Calculated properties

## GeSi3 in R-3, +0.5% uniaxial strain along [0001]
SG4 results
electronic density of states near the Fermi level (within about 0.2 eV): 0.146 states/eV per atom
E(ε) − E(0): 0.186 meV atom⁻¹
axial stress under uniaxial loading (tensile positive): 0.729 GPa

## FeSi₂ (iron disilicide) in P4/mmm, no. 123, -1% axial strain in the [001] direction
HSEsol results
electronic density of states near the Fermi level (within about 0.2 eV): 0.312 states/eV per atom
average electron speed at the Fermi level: 3.196 10⁵ m/s
E(ε) − E(0): 1.819 meV atom⁻¹
axial stress under uniaxial loading (tensile positive): -4.998 GPa

## Pt₂VSe₄Te₂ in C2/m, no. 12
rVV10 results
electronic density of states near the Fermi level (within about 0.2 eV): 0.571 states/eV per atom
spin polarization P close to the Fermi level: 62.77 %
Hill-averaged shear modulus GH: 20.71 GPa
isotropic Young's modulus in the Voigt–Reuss–Hill (VRH) scheme: 54.29 GPa
maximum site-projected spin moment: 1.555 μB
Voigt-Reuss-Hill Poisson ratio ν_VRH: 0.311

## Ti2InN in P63/mmc
DFT-r2SCAN results
electronic density of states near the Fermi level (within about 0.2 eV): 0.535 states/eV per atom

## VRuNiAu in Pmmm
DFT-r2SCAN results
remark: doubtful
electronic density of states near the Fermi level (within about 0.2 eV): 0.820 states/eV per atom
average electron speed at the Fermi level: 2.727 10⁵ m/s
spin polarization P close to the Fermi level: 79.30 %
maximum site-projected spin moment: 1.349 μB

## PrAuPb in P63mc
PBEsol+U results
electronic density of states near the Fermi level (within about 0.2 eV): 0.193 states/eV per atom
spin polarization P close to the Fermi level: 37.14 %
maximum site-projected spin moment: 1.996 μB

## AlRuBiLaO₆ in R3, no. 146, under 12 GPa pressure
rev-vdW-DF2 results
electronic density of states near the Fermi level (within about 0.2 eV): 0.433 states/eV per atom
spin polarization P close to the Fermi level: -82.66 %
maximum site-projected spin moment: 0.716 μB

## HfPtGa in P63/mmc
HISS+SOC results
remark: doubtful: it relaxed to a cell whose proportions differ from the given one's by over 8%
electronic density of states near the Fermi level (within about 0.2 eV): 0.497 states/eV per atom

## Hf₂SiO in P6₃/mmc, no. 194, (0001) biaxial strain, ε = +1.5%
r2SCAN+SOC results
remark: doubtful
electronic density of states near the Fermi level (within about 0.2 eV): 0.297 states/eV per atom

## Heusler Fe₂MnSi, +2.4% [110]/[001] shear strain
DFT-HSE06 results
remark: doubtful: the cells may be in different spin or electronic states, so their differences needn't come from the stated change
electronic density of states near the Fermi level (within about 0.2 eV): 0.371 states/eV per atom
spin polarization P close to the Fermi level: -30.79 %
maximum site-projected spin moment: 3.730 μB
E(ε) − E(0): -80.02 meV atom⁻¹
shearing stress: -5.233 GPa

## NiMo₃Ta₂ in R-3m, no. 166, lattice fixed to that of Ta₂V₃Ni
mBEEF results
electronic density of states near the Fermi level (within about 0.2 eV): 1.036 states/eV per atom

## Nb₄B₂SnTe in P-6m2, no. 187
DFT-HSE06 results
electronic density of states near the Fermi level (within about 0.2 eV): 0.319 states/eV per atom
Hill-averaged shear modulus GH: 102.5 GPa
isotropic Young's modulus in the Voigt–Reuss–Hill (VRH) scheme: 254.5 GPa
single-crystal elastic constant C11: 269.1 GPa
single-crystal elastic constant C12: 89.68 GPa
single-crystal elastic constant C13: 121.0 GPa